Computed values

Task: estimate the r2SCAN+rVV10 result for monoclinic AgAsBa4I2 (P2/m, #10).
Answer: distance between the nearest barium and silver atoms 3.20 Å, distance between the nearest barium and arsenic atoms 3.22 Å and distance between the nearest barium and iodine atoms 3.57 Å

Q: What does DFT-r2SCAN give for orthorhombic Ni3Sc2Ti (Immm, #71)?
A: The shear elastic modulus is 43.3 GPa, the E-modulus is 116 GPa, the Poisson's ratio σ is 0.34, the mass per unit volume is 5.71 g cm⁻³, the B is 123 GPa and the universal anisotropy is 0.90.

Q: What does DFT-r2SCAN give for tetragonal BaIr4Si4 (I4/m, #87)?
A: The reflectance at 450 nm is 43 %, the reflectance at 550 nm is 50 %, the reflectance at 633 nm is 51 % and the reflectance at 650 nm is 51 %.

Task: estimate the DFT-r2SCAN result for rhombohedral CoCu2RhSc4 (R-3m, #166).
Answer: real part ε1 of the complex permittivity for 633 nm light -3.1 and ε2 at 633 nm 13

Task: estimate the r2SCAN+U+rVV10 result for monoclinic Cl6CuHgTl2 (C2/m, #12).
Answer: net magnetization 0.00 μB/atom

Task: estimate the DFT-r2SCAN result for orthorhombic Al5LaNiPd (Imm2, #44).
Answer: enthalpy of formation -0.69 eV atom⁻¹

Q: What does DFT-r2SCAN give for orthorhombic AuSn2 (Pnnm, #58) (remark: metallic, and in good metals electrons carry most of the heat)?
A: The Wiedemann–Franz estimate of the electron thermal conductivity in PBEsol at 300 K is 46 W/(m·K), the Pugh's ratio B/G is 3.94, the speed of longitudinal sound waves is 3.13 km s⁻¹, the shear-wave speed cs is 1.36 km s⁻¹, the mean sound speed is 1.54 km s⁻¹, the T_Debye is 156 K and the minimum phonon thermal conductivity is 0.38 W/(m·K).

Task: estimate the DFT-r2SCAN result for orthorhombic CoTiV (Amm2, #38).
Answer: reflectance at 450 nm 57 %, reflectance at 550 nm 59 %, reflectance at 633 nm 60 % and reflectance at 650 nm 61 %

Task: estimate the r2SCAN + SOC result for monoclinic AgGaO5S (C2/c, #15).
Answer: spin splitting ΔEVB 0.00 meV, linear spin-splitting coefficient for holes 0.00 eV Å, conduction-band spin splitting 0.00 meV and spin-splitting strength α in the conduction band 0.00 eV Å

Q: What does DFT-r2SCAN give for monoclinic GeMn2Zn6 (C2/m, #12)?
A: The distance between the nearest manganese and germanium atoms is 2.61 Å and the shortest Zn–Zn distance is 2.62 Å.

Task: estimate the DFT-r2SCAN result for orthorhombic AlMgZn2 (Cmcm, #63).
Answer: Zn 3d partial density of states at the Fermi level per eV per Zn atom 0.007 and Al 3p partial density of states at the Fermi level per eV per Al atom 0.32

Task: estimate the DFT-r2SCAN result for tetragonal Au4Sn4Zr3 (I-42m, #121).
Answer: enthalpy of formation -0.52 eV atom⁻¹